[HSE06+SOC] La2BiInO7 (Imma), holes: thermopower at 600 K for a doping level of 1e+18 cm⁻³ = 642 μV/K, thermopower at 600 K for a doping level of 1e+19 cm⁻³ = 444 μV/K, thermopower at 600 K for a doping level of 1e+20 cm⁻³ = 252 μV/K, thermopower at 600 K for a doping level of 1e+21 cm⁻³ = 87 μV/K
[r2SCAN+SOC] CaGe₃S₄ (No. 63), holes in the valence band (remark: The undoped crystal's own electrons and holes change the coefficient by 10 μV/K or more up to 10¹⁸ per cm³ at 900 K, and the second set's often at heavier doping and lower temperature too. Those values hang on the gap, and on giving electrons and holes the same relaxation time. r2SCAN usually makes a gap too narrow. HSE06 gives these bands a gap of 1.10 eV): thermopower at 600 K for a doping level of 1e+18 cm⁻³ = 399 μV/K, thermopower at 600 K for a doping level of 1e+19 cm⁻³ = 209 μV/K, thermopower at 600 K for a doping level of 1e+20 cm⁻³ = 73 μV/K
[HSE06+SOC] chernovite (YAsO₄), holes in the valence band: thermopower at 600 K for a doping level of 1e+18 cm⁻³ = 832 μV/K, thermopower at 600 K for a doping level of 1e+19 cm⁻³ = 634 μV/K, thermopower at 600 K for a doping level of 1e+20 cm⁻³ = 436 μV/K, thermopower at 600 K for a doping level of 1e+21 cm⁻³ = 244 μV/K
[HSE06+SOC] α-BeI₂ (No. 72), holes in the valence band: thermopower at 600 K for a doping level of 1e+18 cm⁻³ = 620 μV/K, thermopower at 600 K for a doping level of 1e+19 cm⁻³ = 424 μV/K, thermopower at 600 K for a doping level of 1e+20 cm⁻³ = 244 μV/K, thermopower at 600 K for a doping level of 1e+21 cm⁻³ = 113 μV/K
[r2SCAN+SOC] barium hafnium oxide (Ba₃Hf₂O₇) (No. 139), CB electrons: thermopower at 600 K for a doping level of 1e+18 cm⁻³ = -648 μV/K, thermopower at 600 K for a doping level of 1e+19 cm⁻³ = -451 μV/K, thermopower at 600 K for a doping level of 1e+20 cm⁻³ = -264 μV/K, thermopower at 600 K for a doping level of 1e+21 cm⁻³ = -102 μV/K
[HSE06+SOC] ordered CuIn₀.₅Ga₀.₅S₂ (No. 121), CB electrons: thermopower at 600 K for a doping level of 1e+18 cm⁻³ = -364 μV/K, thermopower at 600 K for a doping level of 1e+19 cm⁻³ = -180 μV/K, thermopower at 600 K for a doping level of 1e+20 cm⁻³ = -60 μV/K
[r2SCAN+SOC] silver titanium fluoride (Ag₃TiF₇) (No. 160), CB electrons: thermopower at 600 K for a doping level of 1e+18 cm⁻³ = -540 μV/K, thermopower at 600 K for a doping level of 1e+19 cm⁻³ = -343 μV/K, thermopower at 600 K for a doping level of 1e+20 cm⁻³ = -160 μV/K, thermopower at 600 K for a doping level of 1e+21 cm⁻³ = -41 μV/K
[r2SCAN+SOC] L12 ScAl3 (Pm-3m), electrons (remark: The undoped crystal's own electrons and holes change the coefficient by 10 μV/K or more up to 10²⁰ per cm³ at 300 K, up to 10²¹ at 600 K and up to 10²¹ at 900 K, and the second set's often at heavier doping and lower temperature too. Those values, of which some even have their sign reversed, hang on the overlap, and on giving electrons and holes the same relaxation time. r2SCAN can close a real gap. HSE06 gives these bands no gap): thermopower at 600 K for a doping level of 1e+18 cm⁻³ = 2 μV/K, thermopower at 600 K for a doping level of 1e+19 cm⁻³ = 2 μV/K, thermopower at 600 K for a doping level of 1e+20 cm⁻³ = 2 μV/K, thermopower at 600 K for a doping level of 1e+21 cm⁻³ = 2 μV/K
[r2SCAN+SOC] barium scandium tungsten oxide (Ba₃Sc₂WO₉) (No. 164), holes in the valence band: thermopower at 600 K for a doping level of 1e+18 cm⁻³ = 810 μV/K, thermopower at 600 K for a doping level of 1e+19 cm⁻³ = 612 μV/K, thermopower at 600 K for a doping level of 1e+20 cm⁻³ = 414 μV/K, thermopower at 600 K for a doping level of 1e+21 cm⁻³ = 223 μV/K
[r2SCAN+SOC] CuLaBaSe₂S (No. 63), holes in the valence band: thermopower at 600 K for a doping level of 1e+18 cm⁻³ = 677 μV/K, thermopower at 600 K for a doping level of 1e+19 cm⁻³ = 480 μV/K, thermopower at 600 K for a doping level of 1e+20 cm⁻³ = 290 μV/K, thermopower at 600 K for a doping level of 1e+21 cm⁻³ = 136 μV/K
[r2SCAN+SOC] CaBi3O6 (R-3), holes (remark: The undoped crystal's own electrons and holes change the coefficient by 10 μV/K or more up to 10²¹ per cm³ at 300 K, up to 10²¹ at 600 K and up to 10²¹ at 900 K, and the second set's often at heavier doping and lower temperature too. Those values hang on the overlap, and on giving electrons and holes the same relaxation time. r2SCAN can close a real gap. HSE06 gives these bands no gap): thermopower at 600 K for a doping level of 1e+18 cm⁻³ = 16 μV/K, thermopower at 600 K for a doping level of 1e+19 cm⁻³ = 16 μV/K, thermopower at 600 K for a doping level of 1e+20 cm⁻³ = 15 μV/K, thermopower at 600 K for a doping level of 1e+21 cm⁻³ = 3 μV/K
[r2SCAN+SOC] BiInSe3 (Cmc21), holes (remark: The undoped crystal's own electrons and holes change the coefficient by 10 μV/K or more up to 10¹⁸ per cm³ at 900 K, and the second set's often at heavier doping and lower temperature too. Those values hang on the gap, and on giving electrons and holes the same relaxation time. r2SCAN usually makes a gap too narrow. HSE06 gives these bands a gap of 1.15 eV): thermopower at 600 K for a doping level of 1e+18 cm⁻³ = 652 μV/K, thermopower at 600 K for a doping level of 1e+19 cm⁻³ = 456 μV/K, thermopower at 600 K for a doping level of 1e+20 cm⁻³ = 268 μV/K, thermopower at 600 K for a doping level of 1e+21 cm⁻³ = 106 μV/K
[HSE06+SOC] Cs₄Sb₂O₅ (No. 8), CB electrons: thermopower at 600 K for a doping level of 1e+18 cm⁻³ = -709 μV/K, thermopower at 600 K for a doping level of 1e+19 cm⁻³ = -511 μV/K, thermopower at 600 K for a doping level of 1e+20 cm⁻³ = -317 μV/K, thermopower at 600 K for a doping level of 1e+21 cm⁻³ = -142 μV/K
[HSE06+SOC] NaI·2H2O (P-1), holes: thermopower at 600 K for a doping level of 1e+18 cm⁻³ = 775 μV/K, thermopower at 600 K for a doping level of 1e+19 cm⁻³ = 576 μV/K, thermopower at 600 K for a doping level of 1e+20 cm⁻³ = 378 μV/K, thermopower at 600 K for a doping level of 1e+21 cm⁻³ = 175 μV/K
[HSE06+SOC] Al₃AgAs₂Se₂ (No. 115), holes in the valence band: thermopower at 600 K for a doping level of 1e+18 cm⁻³ = 676 μV/K, thermopower at 600 K for a doping level of 1e+19 cm⁻³ = 479 μV/K, thermopower at 600 K for a doping level of 1e+20 cm⁻³ = 290 μV/K, thermopower at 600 K for a doping level of 1e+21 cm⁻³ = 125 μV/K
[r2SCAN+SOC] HgCuAgSiSe₄ (No. 82), holes in the valence band (remark: The undoped crystal's own electrons and holes change the coefficient by 10 μV/K or more up to 10¹⁸ per cm³ at 300 K, up to 10¹⁹ at 600 K and up to 10²⁰ at 900 K, and the second set's often at heavier doping and lower temperature too. Those values, of which some even have their sign reversed, hang on the gap, and on giving electrons and holes the same relaxation time. r2SCAN usually makes a gap too narrow. HSE06 gives these bands a gap of 0.80 eV): thermopower at 600 K for a doping level of 1e+18 cm⁻³ = -95 μV/K, thermopower at 600 K for a doping level of 1e+19 cm⁻³ = 132 μV/K, thermopower at 600 K for a doping level of 1e+20 cm⁻³ = 312 μV/K, thermopower at 600 K for a doping level of 1e+21 cm⁻³ = 158 μV/K